First-principles data

LiAsSe2(10-14) surface (R-3m) by r2SCAN+rVV10 => surface formation energy 0.34 J m⁻²
Tl2Ag2HgZn3As4Se12 (C2), (011) surface by r2SCAN (remark: may be polar) => surface formation energy 0.41 J m⁻²
NaSr2MgRe2O9(102) surface (P4/mmm) by r2SCAN => surface formation energy 0.86 J m⁻²
BiAsO3 (P-1), (010) surface by r2SCAN+D4 => surface formation energy 0.29 J m⁻²
CdGaAlSiAs4(110) surface (I-4) by r2SCAN => surface formation energy 0.71 J m⁻²
Rh2InP(011) surface (Pmmn) by r2SCAN => surface formation energy 1.30 J m⁻²
Sc2Ti5Ge2N10 (P2/m), (001) surface by r2SCAN+rVV10 => surface formation energy 0.25 J m⁻²
Ta2GaC MAX phase(10-11) surface (P6_3/mmc) by r2SCAN => surface formation energy 2.33 J m⁻²